Within DFT-LDA, rhombohedral Mg₂SCl₂ (space group R3̄m) (remark: without LO-TO splitting) is found to have a highest zone-center phonon frequency of 398 cm⁻¹. tetragonal HgTiHf (space group P4/nmm) (cell parameters taken from HfTiAg) was studied in GGA-PBEsol (remark: without LO-TO splitting), where its highest zone-center phonon frequency equals 263 cm⁻¹.